First-principles data

Zr3SnSi (space group Cmmm); TM; computed electronic band gap 0.00 eV